Simulation summary

MoAgRb2Br6 (R-3m) / r2SCAN+U+rVV10 / Vzz at the Ag nucleus: -0.042 ×10²¹ V/m² / EFG asymmetry parameter η at the Ag site: 0.94
In2NiSe4 (P1) / r2SCAN+rVV10 / Vzz at the Ni nucleus: 5.82 ×10²¹ V/m² / EFG asymmetry parameter η at the Ni site: 0.57 / absolute value of the nuclear quadrupole coupling constant of nickel: 22.8 MHz / highest zero-field quadrupole resonance frequency of the Ni nuclei: 12.0 MHz
BiMg2VO6 (Cmcm) / r2SCAN meta-GGA / Vzz at the Bi nucleus: -37.8 ×10²¹ V/m² / EFG asymmetry parameter η at the Bi site: 0.27 / absolute value of the nuclear quadrupole coupling constant of bismuth: 386 MHz / highest zero-field quadrupole resonance frequency of the Bi nuclei: 64.0 MHz / Vzz at the Mg nucleus: 1.46 ×10²¹ V/m² / EFG asymmetry parameter η at the Mg site: 0.54
RhDySr3O6 (R-3c) / r2SCAN meta-GGA / Vzz at the O nucleus: 8.06 ×10²¹ V/m² / EFG asymmetry parameter η at the O site: 0.17 / absolute value of the nuclear quadrupole coupling constant of oxygen: 4.99 MHz / highest zero-field quadrupole resonance frequency of the O nuclei: 1.49 MHz
K2Na3TlO4 (Pnnm) / r2SCAN meta-GGA / Vzz at the Tl nucleus: -13.1 ×10²¹ V/m² / EFG asymmetry parameter η at the Tl site: 0.98
C7H8O2S (P-1) / r2SCAN+rVV10 / Vzz at the S nucleus: 16.2 ×10²¹ V/m² / EFG asymmetry parameter η at the S site: 0.58 / absolute value of the nuclear quadrupole coupling constant of sulfur: 27.2 MHz / highest zero-field quadrupole resonance frequency of the S nuclei: 14.4 MHz
ReK5O6 (C2/m) / r2SCAN meta-GGA / Vzz at the Re nucleus: -3.43 ×10²¹ V/m² / EFG asymmetry parameter η at the Re site: 0.32 / absolute value of the nuclear quadrupole coupling constant of rhenium: 161 MHz / highest zero-field quadrupole resonance frequency of the Re nuclei: 47.4 MHz
CuZnTe2 (I-42d) / r2SCAN+rVV10 / Vzz at the Cu nucleus: -0.06 ×10²¹ V/m² / EFG asymmetry parameter η at the Cu site: 0.00 / absolute value of the nuclear quadrupole coupling constant of copper: 0.344 MHz / highest zero-field quadrupole resonance frequency of the Cu nuclei: 0.172 MHz / Vzz at the Zn nucleus: 0.10 ×10²¹ V/m² / EFG asymmetry parameter η at the Zn site: 0.00
C20H24CuN18O8 (P-1) / r2SCAN+rVV10 / Vzz at the Cu nucleus: -16.7 ×10²¹ V/m² / EFG asymmetry parameter η at the Cu site: 0.13 / absolute value of the nuclear quadrupole coupling constant of copper: 88.7 MHz / highest zero-field quadrupole resonance frequency of the Cu nuclei: 44.5 MHz
FeNi2Se3 (P21/m) / r2SCAN+rVV10 / Vzz at the Fe nucleus: -4.15 ×10²¹ V/m² / EFG asymmetry parameter η at the Fe site: 0.09
ZnWO4 (zinc tungsten oxide) (C2/c) / r2SCAN+rVV10 / Vzz at the Zn nucleus: 6.98 ×10²¹ V/m² / EFG asymmetry parameter η at the Zn site: 0.47 / absolute value of the nuclear quadrupole coupling constant of zinc: 20.6 MHz / highest zero-field quadrupole resonance frequency of the Zn nuclei: 5.93 MHz / Vzz at the W nucleus: 26.9 ×10²¹ V/m² / EFG asymmetry parameter η at the W site: 0.66
Y2ZnIn2 (C2/m) / r2SCAN meta-GGA / Vzz at the Zn nucleus: 3.16 ×10²¹ V/m² / EFG asymmetry parameter η at the Zn site: 0.31 / absolute value of the nuclear quadrupole coupling constant of zinc: 9.33 MHz / highest zero-field quadrupole resonance frequency of the Zn nuclei: 2.75 MHz
YSr2GeS5 (Cmc21) / r2SCAN meta-GGA / Vzz at the Y nucleus: 4.02 ×10²¹ V/m² / EFG asymmetry parameter η at the Y site: 0.49 / Vzz at the Ge nucleus: -9.04 ×10²¹ V/m² / EFG asymmetry parameter η at the Ge site: 0.76 / absolute value of the nuclear quadrupole coupling constant of germanium: 42.8 MHz / highest zero-field quadrupole resonance frequency of the Ge nuclei: 6.79 MHz
TiZr3Sb2 (Immm) / r2SCAN meta-GGA / Vzz at the Ti nucleus: -3.92 ×10²¹ V/m² / EFG asymmetry parameter η at the Ti site: 0.09 / absolute value of the nuclear quadrupole coupling constant of titanium: 23.4 MHz / highest zero-field quadrupole resonance frequency of the Ti nuclei: 5.02 MHz / Vzz at the Sb nucleus: 0.81 ×10²¹ V/m² / EFG asymmetry parameter η at the Sb site: 0.27
Zn6AgPt3 (P21/m) / r2SCAN meta-GGA / Vzz at the Ag nucleus: -5.71 ×10²¹ V/m² / EFG asymmetry parameter η at the Ag site: 0.12
CoLa2N2 (I4/mmm) / r2SCAN meta-GGA / Vzz at the La nucleus: 15.9 ×10²¹ V/m² / EFG asymmetry parameter η at the La site: 0.09 / absolute value of the nuclear quadrupole coupling constant of lanthanum: 79.1 MHz / highest zero-field quadrupole resonance frequency of the La nuclei: 16.9 MHz / Vzz at the Co nucleus: 2.00 ×10²¹ V/m² / EFG asymmetry parameter η at the Co site: 0.22
KRu(PO4)2 (P-1) / r2SCAN meta-GGA / Vzz at the K nucleus: -1.94 ×10²¹ V/m² / EFG asymmetry parameter η at the K site: 0.17 / absolute value of the nuclear quadrupole coupling constant of potassium: 2.82 MHz / highest zero-field quadrupole resonance frequency of the K nuclei: 1.42 MHz / Vzz at the Ru nucleus: 2.65 ×10²¹ V/m² / EFG asymmetry parameter η at the Ru site: 0.56
ZnSr2SbS5 (Cmc21) / r2SCAN meta-GGA / Vzz at the Zn nucleus: 7.70 ×10²¹ V/m² / EFG asymmetry parameter η at the Zn site: 0.41 / absolute value of the nuclear quadrupole coupling constant of zinc: 22.7 MHz / highest zero-field quadrupole resonance frequency of the Zn nuclei: 6.61 MHz / Vzz at the Sb nucleus: -7.29 ×10²¹ V/m² / EFG asymmetry parameter η at the Sb site: 0.03
LaPb6O7Br (Cmcm) / r2SCAN+rVV10 / Vzz at the La nucleus: 5.22 ×10²¹ V/m² / EFG asymmetry parameter η at the La site: 0.46 / absolute value of the nuclear quadrupole coupling constant of lanthanum: 26.0 MHz / highest zero-field quadrupole resonance frequency of the La nuclei: 5.45 MHz / Vzz at the Br nucleus: -3.44 ×10²¹ V/m² / EFG asymmetry parameter η at the Br site: 0.48
In3AgHf2 (P4/mmm) / r2SCAN meta-GGA / Vzz at the Hf nucleus: 18.3 ×10²¹ V/m² / EFG asymmetry parameter η at the Hf site: 0.00 / absolute value of the nuclear quadrupole coupling constant of hafnium: 1495 MHz / highest zero-field quadrupole resonance frequency of the Hf nuclei: 320 MHz / Vzz at the Ag nucleus: 0.79 ×10²¹ V/m² / EFG asymmetry parameter η at the Ag site: 0.00
Ga2Cu3Sr2 (C2/m) / r2SCAN meta-GGA / Vzz at the Sr nucleus: -7.99 ×10²¹ V/m² / EFG asymmetry parameter η at the Sr site: 0.96 / absolute value of the nuclear quadrupole coupling constant of strontium: 59.0 MHz / highest zero-field quadrupole resonance frequency of the Sr nuclei: 9.05 MHz / Vzz at the Ga nucleus: -3.00 ×10²¹ V/m² / EFG asymmetry parameter η at the Ga site: 0.58
AlYTe3 (Ama2) / r2SCAN+rVV10 / Vzz at the Y nucleus: -2.40 ×10²¹ V/m² / EFG asymmetry parameter η at the Y site: 0.90 / Vzz at the Al nucleus: -0.75 ×10²¹ V/m² / EFG asymmetry parameter η at the Al site: 0.88 / absolute value of the nuclear quadrupole coupling constant of aluminum: 2.66 MHz / highest zero-field quadrupole resonance frequency of the Al nuclei: 0.717 MHz
SrBaK2Cl6 (P21/c) / r2SCAN+rVV10 / Vzz at the K nucleus: -1.30 ×10²¹ V/m² / EFG asymmetry parameter η at the K site: 0.88 / absolute value of the nuclear quadrupole coupling constant of potassium: 1.89 MHz / highest zero-field quadrupole resonance frequency of the K nuclei: 1.06 MHz / Vzz at the Ba nucleus: 2.23 ×10²¹ V/m² / EFG asymmetry parameter η at the Ba site: 0.74
Sr3Mg2Ag4 (C2/m) / r2SCAN meta-GGA / Vzz at the Mg nucleus: -0.37 ×10²¹ V/m² / EFG asymmetry parameter η at the Mg site: 0.84 / absolute value of the nuclear quadrupole coupling constant of magnesium: 1.78 MHz / highest zero-field quadrupole resonance frequency of the Mg nuclei: 0.482 MHz